Simulation summary

Task: estimate the hybrid DFT (HSE06) result for LiZrPdIn [F$\bar{4}$3m].
Answer: theoretical largest energy gap near the Fermi level 0.825 eV and theoretical gap between the highest occupied and lowest unoccupied levels 0.825 eV

Q: What does hybrid DFT (HSE06) give for a (110)-oriented surface of Sc$_{5}$Co$_{4}$Ga [P4/mmm] (d$_{slab}$ = 4.4 Å)?
A: The theoretical energy band gap is 0.00 eV.

Q: What does hybrid DFT (HSE06) give for rhenium substituting for magnesium (Re$_{Mg}$) in orthorhombic MgSiN$_{2}$ [Pna2$_{1}$] (dopant: Re, 25%) (remark: doubtful: two programs disagree under PBEsol)?
A: The max. atomic spin moment m$_{s}$ is 0.474 μB.

Task: estimate the DFT (r2SCAN) result for bromine substituting for selenium (Br$_{Se}$) in Ge$_{4}$SeTe$_{3}$ [Cm] (1/4 substitution).
Answer: unit cell dimension a 7.782 angstrom, b 4.141 angstrom, unit-cell parameter c 13.92 angstrom, avg. dopant–NN distance (6 neighbors) 3.110 angstrom and ΔV/V (per-atom volumes) 0.956 %

Task: estimate the hybrid DFT (HSE06) result for selenium substituting for tungsten (Se$_{W}$) in WAlO$_{4}$ [C2/m] (1/6 substitution).
Answer: theoretical largest energy gap near the Fermi level 2.410 eV and theoretical gap between the highest occupied and lowest unoccupied levels 2.410 eV

Task: estimate the DFT (r2SCAN) result for Ba$_{2}$IrCuO$_{6}$ [I4/m] (remark: not the ground state).
Answer: unit cell dimension a 5.555 angstrom and unit-cell parameter c 8.613 angstrom

Q: What does DFT-PBEsol give for a neutral In vacancy (4-fold site) in MgSnIn4Se8 [R3m] (28-atom cell)?
A: The DOS within ~0.4 eV of E$_{F}$ is 0.111 states/eV per atom.

Q: What does hybrid DFT (HSE06) give for carbon substituting for phosphorus (C$_{P}$) (site 1 of 3) in In$_{8}$P$_{3}$As$_{2}$Sb$_{3}$ [Cm] (1/9 substitution) (remark: doubtful: the cell isn't fully relaxed)?
A: The substitution energy E$_{sub}$ is 3.66 eV.

Q: What does DFT-PBEsol give for a (10$\bar{1}$0)-oriented surface of YScN$_{2}$ [R$\bar{3}$m] (d$_{slab}$ = 6.7 Å)?
A: The surface energy per unit area is 2.93 J m⁻².

Q: What does DFT (r2SCAN) give for Bi substituting for Sn in a sheet of Sn2GeS2Se4 (25% Bi)?
A: The distance between the outermost atomic planes is 3.131 angstrom, the avg. dopant–NN distance (6 neighbors) is 2.771 angstrom and the relative variation of the area per atom is 1.783 %.

Q: What does DFT-PBEsol give for the (100) surface of HoSF [P4/nmm] (7.5 Å film)?
A: The net spin moment is 1.33 μB per atom.

Q: What does hybrid DFT (HSE06) give for a (11$\bar{2}$0)-oriented surface of SnGe$_{4}$Se$_{4}$Te [R3m] (d$_{slab}$ = 6.0 Å)?
A: The theoretical E$_{g}$ (direct) is 1.326 eV.

Q: What does r2SCAN+D3(BJ) give for arsenic substituting for selenium (As$_{Se}$) (site 3 of 3) in Ga$_{4}$Se$_{3}$S [Pmc2$_{1}$] (1/12 substitution)?
A: The unit cell dimension a is 3.736 angstrom, the b is 6.467 angstrom, the unit-cell parameter c is 15.68 angstrom, the avg. dopant–NN distance (3 neighbors) is 2.378 angstrom and the ΔV/V (per-atom volumes) is -0.795 %.

Q: What does DFT (r2SCAN) give for the neutral gold vacancy (V$_{Au}$) (site 1 of 2) in Sr$_{2}$Au$_{6}$AgZn [C2/m] (calculated in a cell of 30 atoms)?
A: The DOS within ~0.4 eV of E$_{F}$ is 0.346 states/eV per atom.

Task: estimate the DFT (r2SCAN) result for Cu$_{4}$ZnSn [F$\bar{4}$3m].
Answer: unit cell dimension a 6.911 angstrom

Task: estimate the PET-MAD-S 1.6 (machine-learned potential) result for BeHg$_{4}$Te$_{5}$ [Cm].
Answer: shear modulus (VRH average) 15.53 GPa, VRH Young's modulus 41.44 GPa, Poisson's ratio from the Hill-averaged bulk and shear moduli 0.335, polycrystalline longitudinal sound velocity 2.904 km/s, polycrystalline transverse sound velocity 1.448 km/s and Debye temperature (elastic) 151.6 K